Task: estimate the ωB97M-V/SMD//B3LYP-D4 with no outer waters result for Bi(C6H6O7)(H2O)5⁺ (aq) (distorted dodecahedral, singlet, ligand bound by 1 alcohol OH and 2 carboxyl O, protonated at carboxyl O and coordinated alcohol O; ligand, in any protonation state: citrate).
Answer: Bi partial atomic charge (IAO) 1.80 e, intrinsic atomic orbital charge on the citrate ligand -1.32 e, IAO charge per coordinated H2O (avg.) 0.11 e and q_IAO(most positive H) 0.436 e

Q: What does r2SCAN+rVV10//rev-vdW-DF2 give for adsorbed MoO2Cl2 on Mo(321) with preadsorbed Si at 5.4 atoms/nm² (1.11 nm² cell) (remark: the same calculation in rev-vdW-DF2 missed its lab check on clean surfaces; it may split as it lands)?
A: The surface binding energy of the adsorbate, Eb (negative if bound) is -4.35 eV.

Q: What does r²SCAN give for Ti-doped rutile GeO2 (P42/mnm) with 4.17% of the Ge sites substituted (1.5×10²¹ cm⁻³) (periodic array of neutral dopants, at the undoped r2SCAN lattice, no spin-orbit coupling) (remark: not checked against measurements)?
A: The Ē_d − EV of the lowest Ti d level in the CB is 2.69 eV, the minimum energy of the lowest Ti d level in the CB, measured from the valence band maximum is 2.68 eV, the E_top of the lowest Ti d level in the CB above Ev is 2.70 eV, the occupation of the lowest Ti d level in the conduction band is 0.0 % and the Ti contribution to the lowest Ti d level in the conduction band is 85 %.

Q: What does r2SCAN+rVV10 give for the reaction Hf-O + HCl → Hf-Cl + H-O of one molecule with one Hf-O bond in amorphous Hf2Si2O5N2 (at one 2.22 Å bond picked as typical, with the attacked Hf bonded to 4 O and 2 N, and the leaving O to 1 Si and 2 Hf at angles of 93° and 135° to the bond, in the product) (remark: a learned potential made the glass; other bonds change too; the molecule splits at another bond first)?
A: The partial charge of the attacked hafnium from Bader analysis is 2.58 e, the Bader charge on the leaving O atom is -1.48 e, the Bader charge q of the Cl from the incoming molecule is -0.67 e and the partial charge (Bader) on the transferred H is 0.65 e.

Q: What does r2SCAN+rVV10 give for a Cl atom (in Cl3Si; bonded to Si, and to Ru of the surface; one of 4 alike) of the adsorbed product of the step Si2Cl6 → SiCl3* + SiCl3* (SiCl3 = trichlorosilyl) on 0.25 ML O(hcp)/Ru(0001)-(2×2) (coverage 0.99 per nm²) (remark: the product may have lower forms)?
A: The bond distance R(Cl–Si) is 2.11 angstrom, the distance from adsorbate Cl to the bonded surface Ru atom is 2.67 angstrom and the height along the surface normal, measured from the adsorbate-free slab's topmost heavy atom is 1.5 angstrom.

Q: What does TASK on r2SCAN geometries give for SiC (polytype 4H, P63mc) with 7.6×10²⁰ cm⁻³ of O impurities at 1.56% occupancy of the Si sublattice (periodic array of neutral dopants, site beside 4 C (hexagonal), at the undoped r2SCAN lattice, site symmetry m, no spin-orbit coupling) (remark: not checked against measurements; another form is close in energy, and other methods may prefer it)?
A: The dopant-induced shift ΔE of the lowest-lying sublevel of the minority-spin valence-band edge is -0.345 eV, the minority-spin spectral weight carried by the lowest level arising from the splitting of the valence band maximum (VBM) is 10 %, the doping-induced energy shift of the second-lowest VBM sublevel, minority spin is 0.023 eV, the minority-spin spectral weight carried by the second-lowest level arising from the splitting of the valence band maximum (VBM) is 42 %, the shift on doping of the third-lowest level into which the valence band edge splits, minority spin is 0.155 eV and the spectral weight of the third-lowest level into which the valence band edge splits, minority spin is 37 %.

Q: What does DD-r2SCAN give for Cr on Zn's site in zinc-blende ZnS [F-43m] (net spin 3 μB at charge +1 and 4 μB at charge 0) (remark: such values missed their lab check)?
A: The vertical transition energy for radiative electron capture, initial charge state +1 is 2.37 eV, the vertical optical transition energy for electron ionization at q = 0 is 3.34 eV, the vertical emission energy for radiative hole capture at charge state 0 is 0.60 eV and the vertical optical transition energy for hole ionization at q = +1 is 1.57 eV.

Task: estimate the HSE06 on r2SCAN geometries result for an O atom (bonded to 2 In and 2 Zn at 2.01 to 2.21 Å) in amorphous In-Zn mixed oxide with a molar In-to-Zn ratio of 1:3 (defect-free, quenched sample 5) (remark: such values missed their lab check; a learned potential made the glass).
Answer: ¹⁷O quadrupolar coupling constant C_Q 1.96 MHz